Computed values

Crystal & Symmetry & Case & Method & Result \\
\hline
InAl4P3As2 & R3m & (11-20) surface, 8.0 Å film & PET-OMat-S (machine-learned potential) & surface energy per unit area 0.7 J m⁻² \\
CuInF4 & C2/m & Sn substituting for In, 1 in 5 & PBEsol & ΔE_sub 0.1 eV \\